Computed values

At the r2SCAN+rVV10 level, the band of the rock of SiH3 bonded to Ge (mixed with the rock of SiH3 bonded to Si; 2 modes per cell) at the reacting site after the step Si2H6(g) → SiH3* + SiH3* (at two bonded surface atoms (bare Si and bare Ge)) on otherwise hydrogen-terminated Si(110) surface (1.3 nm² surface cell) (remark: the product may have lower forms) shows an intensity-weighted mean harmonic frequency of 513 cm-1 and a harmonic wavenumber with deuterium substituted for hydrogen of 380 cm-1.
According to r2SCAN+rVV10, the band of the symmetric N-C stretch of CH3 bonded to N (2 modes per cell) at the reacting site before the step O-Hf(C5H5)(NMe2)2* → O-HfH(C5H5)(NMe2)* + MeN=CH2 (earlier: HfCp(NMe2)3 binds at O-H and loses NMe2 as HNMe2) on (101) surface of α-cristobalite SiO2 with 4.9 Q³ silanols/nm² (1.6 nm² surface cell) (remark: such values missed their lab check in r2SCAN+rVV10) has an intensity-weighted mean harmonic frequency of 947 cm-1 and a harmonic wavenumber with deuterium substituted for hydrogen of 833 cm-1.
At the r2SCAN+rVV10 level, the band of the skeletal bend at N bonded to two C and two Ir (mixed with the rock of CH3 bonded to N; the highest in wavenumber of 3 such; one mode per cell) at the reacting site after the step Hf(NMe2)4 → Hf(NMe2)3* + NMe2* on clean (111) surface of iridium (1.0 nm² surface cell) (remark: such values missed their lab check in r2SCAN+rVV10; the product may have lower forms) shows a harmonic frequency ω of 535 cm-1 and a harmonic wavenumber with deuterium substituted for hydrogen of 457 cm-1.
At the r2SCAN+rVV10 level, the band of the rock of SH2 bonded to Zn (mixed with the wag of SH2 bonded to Zn; the lower in wavenumber of 2 such; 2 modes per cell) at the reacting site before the step S-H* + HfCl4 → S-HfCl3* + HCl on zinc-blende ZnS(110), with one H2S for each top Zn, a third of them split into SH and H (1.2 nm² cell) shows an intensity-weighted mean harmonic frequency of 595 cm-1 and a harmonic wavenumber with deuterium substituted for hydrogen of 425 cm-1.
According to r2SCAN+rVV10, the band of the bend of NH bonded to C and Si (the lower in wavenumber of 2 such; one mode per cell) at the reacting site before the step O-SiH2(NHtBu)* + H2O → O-SiH2(OH)* + tBuNH2 (earlier: SiH2(NHtBu)2 binds at O-H and loses NHtBu as tBuNH2) on amorphous InGaZnO4 with 6.9 OH per nm² (1.2 nm² cell) (remark: such values missed their lab check in r2SCAN+rVV10; one small patch, and a learned potential made the glass) has a harmonic frequency ω of 874 cm-1.
At the r²SCAN level, N_O in ferroelectric orthorhombic HfO2 (charge +3, at a 3-fold site of O, C1 symmetry, local vibrational mode: the highest of 2, mainly a stretch of O-N) (remark: its lab check passed, but had no case like this) shows a harmonic frequency ω of 930 cm-1, a harmonic wavenumber after ¹⁴N → ¹⁵N isotopic substitution at the defect N atom of 911 cm-1 and an ω_harm (¹⁶O→¹⁸O, one O at 1.45 Å from defect N) of 916 cm-1.
At the HSE06 at r2SCAN's lattice level, Al_Mg-B_Mg in MgO (charge +2, Cs symmetry, local vibrational mode: the highest of 4) (remark: its lab check passed, but had no case like this) shows a vibrational wavenumber in the harmonic approximation using a cell with 78 sites and a single k point of 1187 cm-1.
According to HSE06 at r2SCAN's lattice, C on Al's site next to C on O's site in α-Al2O3 (space group R-3c) (charge 0, C1 symmetry, local vibrational mode: the 3rd highest of 3) (remark: its lab check passed, but had no case like this) has a harmonic frequency ω of 1007 cm-1.
At the RPBE at r2SCAN's lattice level, P_Si-V_Si in zircon-type ZrSiO4 (charge 0, Cs symmetry, local vibrational mode: the highest of 2, mainly a stretch of O-O) (remark: its lab check passed, but had no case like this) shows a harmonic frequency ω of 1183 cm-1.
At the PBEsol level, the band of the O-H stretch of OH bonded to Ga (the higher in wavenumber of 2 such; one mode per cell) at the reacting site after the step O-H* + SiMe3(NMe2) → O-SiMe3* + HNMe2 on saturated GaAs(110) with one Ga–OH bond per topmost Ga and one As–H bond per topmost As (1.4 nm² surface cell) (remark: the product may have lower forms) shows a harmonic frequency ω of 3687 cm-1.
At the RPBE at r2SCAN's lattice level, C_O-Li_Ga in beta-Ga2O3 (charge +2, at a 6-fold site of Ga, 3-fold site of O and a 4-fold site of O, C1 symmetry, local vibrational mode: the 2nd highest of 3, mainly a stretch of O-C) (remark: its lab check passed, but had no case like this; the structure may be metastable in r2SCAN) shows a harmonic frequency ω of 1237 cm-1.
According to PBEsol, the band of the symmetric Mo-C stretch of C bonded to Mo and O (mixed with the skeletal bend at C bonded to Mo and O; one mode per cell) at the reacting site after the step Mo(CO)6 → Mo(CO)5* + CO* on clean (111) surface of copper (0.9 nm² surface cell) (remark: such values missed their lab check in r2SCAN+rVV10; the product may have lower forms) has a harmonic frequency ω of 449 cm-1.
According to RPBE at r2SCAN's lattice, N on O's site next to Zn on In's site in bixbyite In2O3 (space group Ia-3) (charge +3, C1 symmetry, local vibrational mode: the 3rd highest of 3) (remark: its lab check passed, but had no case like this) has a harmonic frequency ω of 645 cm-1.
At the PBEsol level, the band of the symmetric C-H stretch of CH2 bonded to C and three Mo (one mode per cell) at the reacting site after the step ZnEt2 → ZnEt* + Et* on clean (110) surface of molybdenum (1.1 nm² surface cell) (remark: such values missed their lab check in r2SCAN+rVV10; the product may have lower forms) shows a harmonic frequency ω of 2522 cm-1.
At the r²SCAN level, As on N's site next to Be on Ga's site in wurtzite GaN (space group P63mc) (charge +1, Cs symmetry, local vibrational mode: the 4th highest of 7, in a phonon gap) (remark: its lab check passed, but had no case like this; the structure may be metastable in r2SCAN; the structure changed as it relaxed) shows a harmonic frequency ω of 514 cm-1.
At the r2SCAN+rVV10 level, the band of the O-H stretch of OH bonded to three La (the higher in wavenumber of 2 such; 3 modes per cell) at the reacting site before the step O-H* + MoO2Cl2 → O-MoO2Cl* + HCl on hydroxylated hexagonal La2O3(0001) with 10.0 × 10¹⁴ OH per cm² (1.2 nm² surface cell) (remark: such values missed their lab check in r2SCAN+rVV10; one of several forms of this termination) shows an intensity-weighted mean harmonic frequency of 3812 cm-1, an anharmonic frequency (Morse estimate) of 3624 cm-1 and a harmonic wavenumber with deuterium substituted for hydrogen of 2775 cm-1.
According to PBEsol, the band of the symmetric N-H stretch of hydrogen-bonded NH2 bonded to Hf and Si (one mode per cell) at the reacting site after the step N-H* + HfCl4 → N-HfCl3* + HCl on β-Si3N4(0001) with surface densities of 6.0 nm⁻² for NH2 and 6.0 nm⁻² for NH (1.5 nm² surface cell) (remark: such values missed their lab check in r2SCAN+rVV10; the product may have lower forms) has a harmonic frequency ω of 3244 cm-1.
According to RPBE, N_S-Se_S in 2H-MoS2 (2H polytype, at the measured lattice, charge 0, C1 symmetry, local vibrational mode: the 3rd highest of 4) has a harmonic frequency ω of 543 cm-1.
According to r²SCAN, O_P-P_In in InP (charge +1, C3v symmetry, local vibrational mode: the highest of 7 found about its light atoms, 2-fold degenerate) (remark: further local modes may be missing) has a harmonic frequency ω of 433 cm-1, a vibrational wavenumber in the harmonic approximation using a cell with 64 sites and a single k point of 433 cm-1 and a harmonic vibrational frequency with ¹⁸O substituted for ¹⁶O at the defect O atom of 410 cm-1.
At the r²SCAN level, Al_Y-V_O in bixbyite Y2O3 (charge 0, C1 symmetry, further mode above the host's phonon bands: the only one, largest on an O with 3 Y as neighbours) shows a harmonic frequency ω of 636 cm-1.
According to r²SCAN, C_Si-O_C in 4H-SiC (4H polytype, charge +1, Cs symmetry, local vibrational mode: the 2nd highest of 3, mostly of atoms other than the defect's C and O, in a phonon gap) (remark: its lab check passed, but had no case like this) has a harmonic frequency ω of 705 cm-1.
According to HSE06 at r2SCAN's lattice, Ga_Ge-N_O in rutile GeO2 (charge +4, C1 symmetry, local vibrational mode: the 2nd highest of 2 found about its light atoms, mainly a stretch of O-N) (remark: its lab check passed, but had no case like this) has a harmonic frequency ω of 1302 cm-1.
According to PBEsol at r2SCAN's lattice, Hf_Al-Si_Al in AlN (charge 0, C1 symmetry, local vibrational mode: the only one, mostly of atoms other than the defect's Si, in a phonon gap) (remark: its lab check passed, but had no case like this) has a harmonic frequency ω of 589 cm-1.